Simulation summary

At the HSE06 on r²SCAN geometries level, an O atom (neighbours Ga at 1.88 Å (which has 4 O), Zn at 2.00 Å (4 O), Zn at 2.13 Å (4 O), In at 2.26 Å (4 O); 3.31 Å from the defect) at an O vacancy (charge +1; the missing O was bonded to 2 In and 1 Ga; nearest metals In at 1.9 Å, In at 2.2 Å, Ga at 2.9 Å, Ga at 3.2 Å and Zn at 3.2 Å) in low-density amorphous InGaZnO₄ (5.53 g/cm³) (remark: a learned potential made the glass; this form is never the stable one in HSE06) shows a net s spin on the atom (in its PAW sphere) of 0.006 electrons and a net p spin on the atom (in its PAW sphere) of 0.060 electrons.